DFT results

rhombohedral Pb2TiPoO6 (R3m) was studied in hybrid DFT (HSE06), where its calculated VBM–CBM gap equals 3.96 eV.

orthorhombic NiPt3O4 (Fmmm) was studied in r2SCAN+U, where its ρ equals 11.89 g/cm³, its E_hull (compound itself excluded from the hull) equals 81 meV/atom and its density of states at the Fermi energy equals 0.26 per eV per atom.